First-principles data

At the GGA-PBEsol level, a (110)-oriented Mn2Ag2AlS6 surface (space group No. 12) (9.7 Å film) shows a work function of 5.52 eV.

According to vdW-DF-C09, a (010)-oriented V3Cu surface (space group No. 65) (9.7 Å film) has a work function of 4.21 eV.

According to BEEF-vdW, a (100)-oriented Y2Pt2Bi surface (space group No. 127) (15.8 Å film) has a work function of 3.56 eV.

According to HISS, a (100)-oriented Co4Zn surface (space group No. 87) (8.3 Å film) (remark: doubtful: the cells may be in different spin or electronic states, so their differences needn't come from the stated change) has a work function of 4.02 eV.